DFT results

According to r2SCAN meta-GGA, a (110) slab of ordered W₀.₅Mo₀.₅Si (P4mm) (13.4 Å slab) has an electronic density of states near the Fermi level (within about 0.2 eV) of 0.419 states/eV per atom.
At the HSE06 hybrid DFT level, TiSiO₄ (I4₁md) (remark: doubtful: it includes the strain energy of another functional's geometry) shows a formation energy referenced to the P42/mnm phases of TiO₂ and SiO₂ of 82.94 meV atom⁻¹.
According to r2SCAN meta-GGA, a neutral As-on-In antisite (site 2 of 4) in In2Ga2PAs3 (Pm) (32-atom cell) has a mean outward displacement of first-shell atoms from the defect site of -0.013 Å and a largest host-atom relaxation distance of 0.068 Å.
At the HSE06 hybrid DFT level, Mn_Cu (site 2 of 2) in Y₂Cu₂Te (P-6m2) (Mn doping level: 12.5%) shows an electronic density of states near the Fermi level (within about 0.4 eV) of 0.480 states/eV per atom, a spin polarization P close to the Fermi level of -13.11 % and a largest single-site spin moment (m_max) of 4.237 Bohr magnetons.
According to HSE06 hybrid DFT, ZnAlAsSe (R3m) has a ΔEf of -0.75 eV/atom.
At the HISS level, Pb4SnSe2Te3 (Imm2) shows a calculated direct gap Eg,dir of 0.816 eV.
At the DFT-LDA level, TaTiVSnS8 (P2/m) shows a calculated electronic band gap of 0.00 eV.
According to r2SCAN meta-GGA, a (100) slab of BaGaAl (P4/nmm) (11.1 Å slab) has a work function Φ of 2.70 eV.
According to r2SCAN meta-GGA, S_Se in Th₂N₂Se (P-3m1) (substituted fraction x = 1/6) has a calculated max. energy gap near EF of 1.683 eV and a calculated highest occupied to lowest unoccupied eigenvalue gap of 1.683 eV.
According to HSE06 hybrid DFT, the (110) surface of Cs3CoH6 (Fm-3m) (12.4 Å film) has a calculated electronic band gap of 2.76 eV.
According to HSE06 hybrid DFT, the (001) surface of CaMgTaN3 (P21/m) (7.7 Å film) has an electron affinity χ of 2.97 eV.
At the r2SCAN+rVV10 level, neutral Se_S (site 4 of 4) in ordered CdS₀.₅Se₀.₅ (R3m) (relative to the pure elements, supercell of 48 atoms) (remark: doubtful: it includes the strain energy of another functional's geometry) shows a formation enthalpy of 0.18 eV.